Simulation summary

[revTPSS] ordered SnS1.5Te0.5 (No. 156), with the lattice vectors of Zr2S3Te: density of states within about 0.2 eV of the Fermi level = 0.231 states/eV per atom
[mBEEF] OsB2 (P63/mmc): density of states within about 0.2 eV of the Fermi level = 0.352 states/eV per atom
[DFT (LDA)] TiGe (No. 198): density of states within about 0.2 eV of the Fermi level = 0.945 states/eV per atom
[DFT-HSE06] Ga2Mn (No. 123): density of states within about 0.2 eV of the Fermi level = 0.383 states/eV per atom, spin polarisation near the Fermi level = -9.57 %, largest spin moment on one atom = 3.866 μB